First-principles data

Task: estimate the PBEsol ΔSCF on r²SCAN+rVV10 geometries result for a surface Ir atom (bonded to 9 Ir, and to Ta of the adsorbate; 1.2 Å below the adsorbate-free surface's top heavy atom) beside reacted TaCl5 (split into Cl4Ta (on Ir and O) and Cl (on Ir)) on (2×2) phase of fcc-site O on Ir(111) at 1/4 ML coverage (surface concentration Γ = 0.98 nm⁻²) (remark: its lab check passed, but had no case like this; other products may be lower).
Answer: iridium 4f7/2 electron binding energy below the Fermi level after calibration against a single experimental peak 60.49 eV and Ir 4f7/2 BE shift from the substrate signal -0.32 eV

Task: estimate the PBEsol at r²SCAN's lattice result for interstitial C in beta-Si3N4 (P63/m) (charge +3, Cs symmetry, local vibrational mode: the 2nd highest of 3).
Answer: harmonic wavenumber 1214 cm⁻¹

Task: estimate the r²SCAN+rVV10//rev-vdW-DF2 result for the reaction Ru(C6H6)(tmm)* → Ru(tmm)* + C6H6* on Ru(0001) (tmm: trimethylenemethane) (remark: this method puts whole depositions too far uphill).
Answer: reaction energy at infinite separation of the adsorbed species -3.17 eV

Task: estimate the r²SCAN-D4/SMD//B3LYP-D4 with 12 explicit outer waters result for the aqueous half-reaction [Co(H2PO4)(H2O)5]²⁺ + e⁻ ⇌ [Co(H2PO4)(H2O)5]⁺ (ligand, in any protonation state: phosphate) (remark: the method's mean absolute error on like measurements is 0.30 V; a structure keeps a stray imaginary mode).
Answer: standard potential E° vs. SHE 1.09 V

Q: What does HSE06 give for a Ca_Ga center in monoclinic gallium oxide (energetically preferred configuration in each charge state) (remark: the supercell may bias an open shell's anisotropy; not checked against measurements)?
A: The biaxial strain coefficient of the formation energy ((001) plane, tensile strain positive) in charge state +1, Fermi energy at the valence-band maximum is -314 meV/% and the slope of defect formation energy vs. tensile strain, uniaxial stress along [100], charge +1, Fermi level at the valence band edge is -92 meV/%.

Task: estimate the r²SCAN+rVV10 result for an m-HfO2 (111) slab in vacuum (P21/c, 5 cation layers) (after adsorption of 1 NH3 per 49 Å² on each of the two surfaces) (remark: not checked against measurements).
Answer: average cation Bader charge in cation layer 1 from the surface (averaged over both surfaces) 2.62 e, average cation Bader charge in cation layer 2 from the surface (averaged over both surfaces) 2.65 e and average cation Bader charge in cation layer 3 from the surface (averaged over both surfaces) 2.65 e

Task: estimate the DD-PBE0 result for O interstitial in amorphous In-Ga-Zn-O (In:Ga:Zn = 4:2:3) (at a site where it rests at charge 0 as a peroxide ion, with O bonded to Ga at 1.96 Å, Zn at 2.07 Å, and O bonded to Zn at 2.19 Å, In at 2.29 Å, In at 2.37 Å, Fermi level at the conduction band minimum, against ½O2) (remark: a learned potential made the glass; not checked against measurements, and a related check on crystals missed; a single hole may be bound too weakly; one site in one model).
Answer: energy of formation for charge state -1 0.69 eV

Q: What does harmonic transition-state theory on optB88-vdW//rev-vdW-DF2 give for the CCHCHCHCCCH2CO* fragmentation step giving CH2CCCHCHCHC* + CO* on an Rh(211) slab (remark: the same calculation in rev-vdW-DF2 missed its lab check on barriers)?
A: The log10 k_fwd (s⁻¹) at 200 °C is 10.4, the log10 k_fwd (s⁻¹) at 300 °C is 11.0, the log10 k_fwd (s⁻¹) at 400 °C is 11.4 and the log10(k_rev/s⁻¹) at 300 °C, per site at unit coverages is 1.4.

Task: estimate the r²SCAN result for Cl at the coherent Rh(111)/Ru(0001) interface (Γ = 1/0.75 atoms/nm², 1:1 interface supercell, twisted by 0°, Ru lattice strained -0.6% and -0.6%) (remark: this method missed its lab check; an idealized interface, with no sites tried inside the Ru; the host has moments that may be an artifact; the conductor would break within itself first).
Answer: Rice-Wang change in work of separation per solute atom, solute on the Ru fracture surface (negative if embrittling) -5.13 eV and W_sep(segregated) − W_sep(clean), solute on the Ru free surface -1.10 J/m^2

Q: What does ωB97X-D3(BJ) give for gaseous SnCl3(SMe)⁺ (doublet, cation of: trichloro(methanethiolato)tin)?
A: The zero-point energy correction is 1.149 eV.

Task: estimate the PBE0-D3(BJ) result for the gas-phase reaction Sn(OEt)4 + HF → SnF(OEt)3 + EtOH.
Answer: size of the imaginary frequency along the reaction coordinate at the transition state 364 cm⁻¹, R_TS(F-H) for bond breaking 1.112 Å, R_TS(Sn-O) for bond breaking 2.056 Å, O-H distance of the forming bond at the TS 1.235 Å and Sn-F distance of the forming bond at the TS 2.304 Å

Q: What does r²SCAN on r²SCAN+rVV10 geometries give for one H2 molecule in SiOCN glass (H atomic fraction 11%, model stoichiometry Si40O40N18C10H14) (bottleneck of one simulation box, ring composition Si9N6O3, nearest atom of the unperturbed glass 1.67 Å from the center, minimum guest–host separation r(H···H) = 1.83 Å) (remark: not checked against measurements; the glass is a bond-switching model)?
A: The energy barrier for permeation from the gas phase to the highest saddle point on the most favourable path through the glass is 0.31 eV and the energy barrier for diffusion along the easiest path through the glass (highest point minus lowest-energy site) is 0.36 eV.

Q: What does r²SCAN give for the 10 non-hydroxyl O atoms (those within 4 Å of the defect) at interstitial H (charge +1; as a hydroxyl; nearest metals Zn at 2.4 Å, In at 2.8 Å, Zn at 2.8 Å, Zn at 2.8 Å and In at 2.9 Å) in amorphous In-Zn-O with In:Zn = 1:5 (remark: not checked against measurements; a learned potential made the glass; includes a lasting rearrangement of the glass; without the cell's charged background, about 0.2 eV higher per unit of positive charge)?
A: The initial-state contribution to the mean oxygen 1s binding-energy shift from the same atoms in the absence of the defect is -0.04 eV.

Q: What does PBE0-D3(BJ)//ωB97X-D3(BJ) give for gaseous SnMe2(NMe2) (name: (dimethylamido)dimethyltin) (remark: not checked against measurements)?
A: The ionisation energy (vertical) is 6.69 eV, the adiabatic ionisation energy is 6.01 eV, the vertical first electron affinity is 0.96 eV, the adiabatic EA is 1.58 eV and the vertical detachment energy (VDE) of the anion is 2.24 eV.

Task: estimate the HSE06 result for an oxygen vacancy in a stack of a-Al2O3 between two TaN(001) electrodes (in amorphous Al2O3, 8.8 Å from the outermost electrode layer at interface 2, site with 3 Al nearest neighbours, areal density 8.0×10¹³ cm⁻²) (remark: one site in one model; includes another atom's leaving its site).
Answer: charge state at the electrode Fermi level 0.00 e and closest Al-Al approach across the vacancy 2.68 Å

Q: What does r²SCAN molecular dynamics give for one impact of a neutral 5 eV Ar atom on graphite(0001) (incident at 60° from the normal, on a line that passes 1.42 Å from C at the top and 1.17 Å from C at the top, slab at 0 K, depths below the host's highest atom, negative above it) (remark: the total energy wasn't well conserved; one trajectory, not a mean)?
A: The potential energy gain after 207.9 fs is 0.12 eV.

Task: estimate the RPBE result for an ordered alloy with B substituting for 1 of 16 Ge atoms in germanium (Ge) (Fd-3m, #227) (charge-neutral Ge15B cell with F-43m symmetry, under [111] uniaxial tensile stress, remaining stresses zero).
Answer: true tensile stress at 17.5% strain 10.3 GPa

Q: What does r²SCAN give for an ordered alloy with Be substituting for 1 of 16 Si atoms in silicon (Si) (Fd-3m, #227) (charge-neutral Si15Be cell with F-43m symmetry, under [111] uniaxial tensile stress, remaining stresses zero)?
A: The volume change at 1% tensile strain is 0.5 %, the volume change at 2.5% tensile strain is 1.2 %, the volume change at 5% tensile strain is 2.3 %, the volume change at 7.5% tensile strain is 3.7 %, the volume change at 10% tensile strain is 5.3 % and the volume change at 12.5% tensile strain is 7.1 %.

Task: estimate the rev-vdW-DF2//r²SCAN+rVV10 result for the reaction SiH2Cl2(g) → SiHCl2* + H* (dissociative adsorption) at the two atoms of one dimer (bare Si and bare Si) on clean silicon (001) 2×1 surface with one gallium atom just beneath the site (periodic surface cell, 2.36 nm²) (remark: r2SCAN+rVV10 missed its lab check on barriers).
Answer: E_a from the adsorbed state 0.21 eV, TS energy vs. separated reactants -0.11 eV, reverse barrier height E_b,rev 2.12 eV and effective energy barrier (largest climb from any state to any later state on the path) 0.21 eV

Q: What does r²SCAN+rVV10 give for the reaction O-H* + RuO4 → O-RuO3(OH)* on OH-functionalized 4H-SiC(0001) with one group on each top-layer Si atom (simulation cell cross-section 0.98 nm²) (remark: this method missed its lab check on barriers; a higher saddle may lie on the way; on the hexagonally stacked one of this polytype's two terraces; the path was followed in a higher electronic state)?
A: The apparent activation energy relative to the separated reactants is 1.03 eV.

Q: What does rev-vdW-DF2 give for the Ti(CH3)Cl3 adsorbate on a Si/Ti-terminated (131) slab of C54-type TiSi2 (bulk axes a < b < c) (remark: some starts fell apart, so it may be short-lived)?
A: The d_min(Ti–Si), adsorbate Ti to surface Si is 2.59 Å, the shortest bond from adsorbate Ti to surface Ti is 2.87 Å, the d_min(C–Ti), adsorbate C to surface Ti is 2.37 Å, the d_min(Cl–Ti), adsorbate Cl to surface Ti is 2.36 Å, the r(Ti–C) within the adsorbate is 2.28 Å and the max. C-H bond length (adsorbate) is 1.12 Å.

Task: estimate the HSE06 on r²SCAN geometries result for an O atom (bonded to 3 In; 3.23 Å from the defect) at an O vacancy holding two H (charge 0; as two H on metals; the missing O was bonded to 2 In and 1 Zn; nearest metals Zn at 1.9 Å, In at 2.0 Å, In at 2.1 Å, In at 3.1 Å and In at 3.4 Å) in amorphous In-Zn-O with In:Zn = 1:1 (remark: such values missed their lab check; a learned potential made the glass; includes a lasting rearrangement of the glass).
Answer: ¹⁷O C_Q 5.74 MHz

Task: estimate the r²SCAN result for a Zn atom (neighbours O at 1.93, 1.93, 2.04 and 2.05 Å; H at 1.74 Å; nearest metal In at 2.90 Å; 1.74 Å from the defect) at interstitial H (charge 0; as H on metal; nearest metals Zn at 1.7 Å, In at 2.4 Å, Ga at 2.5 Å, Ga at 2.6 Å and In at 3.0 Å) in a-InGaZnO4 obtained at a quenching rate of 3 K ps⁻¹ (remark: a learned potential made the glass; this form is never the stable one in HSE06).
Answer: s contribution to the local spin moment in the PAW sphere -0.014 electrons, p spin population ρ_p inside the atom's PAW sphere 0.001 electrons and local d spin magnetization in the PAW sphere 0.077 electrons

Q: What does rev-vdW-DF2 give for Ni(acac)2 adsorbed on Si-terminated NiSi2(111) (acac: acetylacetonate)?
A: The d_min(Ni–Si), adsorbate Ni to surface Si is 2.32 Å, the shortest bond from adsorbate Ni to surface Ni is 2.55 Å, the d_min(C–Si), adsorbate C to surface Si is 2.07 Å, the d_min(O–Si), adsorbate O to surface Si is 1.77 Å, the longest intra-adsorbate C-C bond length is 1.51 Å and the max. Ni-O bond length (adsorbate) is 2.19 Å.